Calculated properties

At the r²SCAN+rVV10 level, tetragonal BaBiH (#139) shows a net magnetic moment of 0.00 μB per atom. At the r²SCAN+rVV10 level, Cs2AgBr4 (I4/mmm) shows a net magnetic moment of 0.00 μB per atom. According to r²SCAN, orthorhombic AsBaInO (#36) has a net magnetic moment of 0.00 μB per atom. At the r²SCAN level, T′-samarium cuprate (remark: 4f moments left out) shows a net magnetic moment of 0.00 μB per atom. According to r²SCAN, hexagonal Cu<sub>2</sub>Na<sub>2</sub>Te<sub>3</sub>Zn (#186) has a net magnetic moment of 0.00 μB per atom. At the r²SCAN level, Ra2PdZrO6 (P-3m1) shows a net magnetic moment of 0.00 μB per atom. At the r²SCAN level, trigonal HfTa<sub>2</sub> (#164) shows a net magnetic moment of 0.00 μB per atom. At the PBEsol level, monoclinic B<sub>2</sub>Pt<sub>2</sub>Rb (#12) shows a net magnetic moment of 0.00 μB per atom. According to r²SCAN, tetragonal Al<sub>2</sub>GaLi (#123) has a net magnetic moment of 0.00 μB per atom. At the PBEsol level, LaY2PdAg2 (P4/mmm) shows a net magnetic moment of 0.00 μB per atom. According to r²SCAN, rhombohedral InKO<sub>8</sub>Se<sub>2</sub> (#148) has a net magnetic moment of 0.00 μB per atom. According to rev-vdW-DF2, tetragonal Ca<sub>2</sub>LiSbTe<sub>4</sub> (#139) has a net magnetic moment of 0.00 μB per atom. According to vdW-DF-cx, hexagonal Cl<sub>6</sub>Pb<sub>2</sub>Sr (#189) has a net magnetic moment of 0.00 μB per atom. At the r²SCAN+rVV10 level, monoclinic BaGeI<sub>4</sub> (#13) shows a net magnetic moment of 0.00 μB per atom. At the LDA level, tetragonal Ge<sub>2</sub>N<sub>4</sub>NaY (#82) shows a net magnetic moment of 0.00 μB per atom. At the PBEsol level, hexagonal AlGaRa (#187) shows a net magnetic moment of 0.00 μB per atom.